Calculated properties

## Ba$_2$AuIn$_4$Ge$_3$ (space group P$\bar{4}$m2), neutral vacant germanium site (4-fold site), 30-site supercell, all Δμ = 0 relative to the elemental phases
PET-OMAD-S (machine-learned potential) results
energy of formation: 0.15 eV

## MgCdZn$_4$S$_6$ (space group P3m1), neutral hydrogen at an interstitial site, 36-site supercell, all Δμ = 0 relative to the elemental phases
mBEEF results
remark: doubtful: it includes the strain energy of another functional's geometry
energy of formation: 2.54 eV

## Cs3YF6 (space group P-1), neutral F vacancy (site 3 of 3), 30-atom cell, from the pure elements
DFT-PBEsol results
energy of formation: 6.22 eV

## Ga5Al3Sb8 (space group Cm)
MGGAC results
calculated largest gap near E$_F$: 1.401 eV
calculated electronic gap between occupied and empty levels: 1.401 eV

## Y$_3$InS (space group Cmcm), phosphorus replacing sulfur, 1 of 6 replaced
hybrid DFT (HSE06) results
density of states within about 0.4 eV of the Fermi energy: 0.572 states/eV per atom

## MgAl$_2$O$_4$ (magnesium aluminate) (space group Cmcm), selenium replacing aluminum, 1 of 12 replaced
DFT (r2SCAN) results
remark: doubtful: differences from other cells or methods may come from unequal k-meshes, smearings or other settings
largest local magnetic moment (spin contribution): 0.222 Bohr magnetons

## Pt2Cu (space group Pnma), (100) surface, 7.6 Å film
r2SCAN+SOC results
remark: doubtful: it includes the strain energy of another functional's geometry
surface energy: 2.06 J/m2

## Co$_3$PdNi$_3$ (space group R3)
BEEF-vdW results
density of states within about 0.4 eV of the Fermi energy: 1.160 states/eV per atom
spin polarization around the Fermi energy: -70.71 %
largest local magnetic moment (spin contribution): 1.747 Bohr magnetons

## LuTaO$_4$ (lutetium tantalate) (space group C2/m), (001)-oriented surface, film 13.4 angstroms in thickness
hybrid DFT (HSE06) results
calculated band gap E$_g$: 5.06 eV

## TaWSSe$_3$ (space group P3m1), neutral vacant tantalum site (next to 6 Se), 36-site supercell, all Δμ = 0 relative to the elemental phases
r2SCAN+rVV10 results
energy of formation: 4.48 eV

## Ni$_4$CuIn (space group F$\bar{4}$3m), neutral vacant indium site, 24-atom simulation cell
WC results
remark: not the ground state; doubtful
density of states within about 0.4 eV of the Fermi energy: 1.065 states/eV per atom

## Sr$_2$Rh$_3$Sb$_4$(001) (space group Fmmm), film 13.3 angstroms in thickness
HSEsol results
calculated band gap E$_g$: 0.00 eV

## Sr$_2$Pd$_2$Ag (space group P4/mbm)
DFT (r2SCAN) results
lattice parameter a: 7.594 angstrom
c-axis lattice parameter: 4.277 angstrom
density: 6.677 g/cm3
mean nearest-neighbour distance: 2.903 angstrom
shortest nearest-neighbor distance: 2.759 angstrom

## Ca$_2$AlBiO$_6$ (space group P2$_1$/c), antimony replacing bismuth, 1 of 4 replaced
hybrid DFT (HSE06) results
calculated largest gap near E$_F$: 3.383 eV
calculated electronic gap between occupied and empty levels: 3.383 eV

## In$_3$P$_2$As(100) (space group Pmn2$_1$), film 6.3 angstroms in thickness
hybrid DFT (HSE06) results
valence band maximum below the vacuum level: 5.51 eV

## CoPt$_3$Cu$_3$(11$\bar{2}$0) (space group R3m), film 6.6 angstroms in thickness
DFT (LDA) results
E$_{vac}$ − E$_F$: 5.00 eV